Formula & Space group & System & Method & Remark & Result \\
\hline
RuTiP & P-62m & orientation-averaged, single crystal, diffuse surface scattering (p = 0) & RPBE + a Boltzmann size-effect model & not checked against measurements; its bulk resistivity comes from a calculation that missed its lab check; the phonons aren't converged; the lattice has imaginary phonons at 295 K in one or more functionals; the mean free path is too short for Boltzmann transport to be reliable & thin-film resistivity at 295 K (5 nm thick) 622 μΩ cm; thin-film resistivity at 295 K (10 nm thick) 610 μΩ cm; thin-film resistivity at 295 K (20 nm thick) 605 μΩ cm; thin-film resistivity at 295 K (50 nm thick) 601 μΩ cm \\
reaction Al(C2H5)3* → Al(C2H5)2* + C2H5* on the Al termination of θ-CuAl2(001) precovered by hfac at 2.2 per nm² & - & 1.83 nm² cell, hfac: hexafluoroacetylacetonate & harmonic transition-state theory on RPBE//rev-vdW-DF2 & the layer rearranges into a lower form than its reference; the barrier may be too high, as the path starts above the reactants' lowest state; the surface itself rearranges; counts from the reactant's rearranged layer; the top may be too high, as its layer is in a higher form than the reactant's; the search may have missed a lower arrangement of the layer; only an estimate, as no saddle converged; may be too fast, as any rise to the separated fragments isn't counted; the reactant is unbound in this method, so this means little & log10 of the forward rate constant in s⁻¹ (200 °C) 6.1; log10 of the forward rate constant in s⁻¹ (300 °C) 6.9; log10 of the forward rate constant in s⁻¹ (400 °C) 7.5 \\